Simulation summary

## quartz-type GeO2, pair made of a substitutional P impurity at the Ge site and a substitutional Y impurity at the Ge site, charge 0, C1 symmetry, local vibrational mode: the 5th highest of 9, in a phonon gap
r²SCAN results
mode kinetic energy fraction on the defect P: 0.31
mode kinetic energy fraction on O at 1.56 Å from the defect P atom (higher value of 2 such neighbors): 0.27
normalized kinetic energy distribution (KED) weight in the mode for a neighboring O atom 1.54 Å away from the defect's P: 0.16
normalized kinetic energy distribution (KED) weight in the mode for a neighboring O atom 1.49 Å away from the defect's P: 0.11
kinetic energy fraction of the mode localized on a Ge atom near the defect: 0.05
mode kinetic energy fraction on O at 1.56 Å from the defect P atom (lower value of 2 such neighbors): 0.03

## hydrogen-passivated germanium (001) surface with 2×1 periodicity, reaction H* + H* → H2(g) (recombinative desorption) at facing atoms of two dimer rows (Ge-H and Ge-H), surface supercell of 2.56 nm²
transition-state theory on HSE06-D3(BJ)//r2SCAN+rVV10 with a ωB97M-V cluster correction results
remark: r2SCAN+rVV10 missed its lab check on barriers
log10 k (k in s⁻¹) at 300 °C: -9.5
log10 k (k in s⁻¹) at 400 °C: -6.1
log10 k (k in s⁻¹) at 500 °C: -3.5

## orthorhombic NiSi (Pnma, orthorhombic), substitutional K impurity at the Si site, chemical-potential range limited by precipitation of the pure elements or by vacancies forming spontaneously, without other compounds as competing phases
r²SCAN results
remark: not checked against measurements
defect formation energy of dissolved K, Ni-rich chemical potentials, bulk K reference: 3.68 eV
defect formation energy of dissolved K, Si-rich chemical potentials, bulk K reference: 4.63 eV

## Ti2AlC (P63/mmc), N trapped at a vacancy of Al, N next to 2 Al and 2 Ti
r²SCAN results
d_min(N-Al): 1.95 Å
d_min(N-Ti): 2.07 Å
off-centre distance of nitrogen from the closest ideal aluminum site (vacated): 1.66 Å